First-principles data

We ran r²SCAN+rVV10 on Im-3m W(110) on I4/mmm ZrH2(101) and found that its work of separation is 3.58 J/m², its shortest distance across is 1.93 Å and its contact potential is 1.33 eV.